Simulation summary

| Compound | Symmetry | Theory | out-of-plane (c-axis) ρλ product [10⁻¹⁶ Ω m²] |
|---|---|---|---|
| AlB2-type YB2 | - | DFT-r2SCAN | 15.03 |
| tetragonal SrAgZnGa2 | I-4m2 | DFT-r2SCAN | 11.59 |